First-principles data

Calculations on FHNa2 (P4/mmm, no. 123) with r2SCAN meta-GGA yield a calculated minimum vertical band gap of 5.687 eV.
Calculations on S2Sb4Se3Te (Pm, no. 6) (in the In4S2Se3Te lattice) with HSE06+D3(BJ) yield a calculated minimum vertical band gap of 0.390 eV and a median energy of optical transitions of 2.307 eV.
With HSE06 hybrid DFT, we obtain for Hg2Zn3S5 (R3m) (-3% uniaxial strain along [1-100], other dimensions held) a calculated minimum vertical band gap of 1.601 eV, a strain energy per atom of 6.582 meV per atom and a tension-positive uniaxial stress of -3.023 GPa.
Calculations on HfO8SiTi2 (Immm, no. 71) with GGA-PBEsol yield a calculated minimum vertical band gap of 1.895 eV.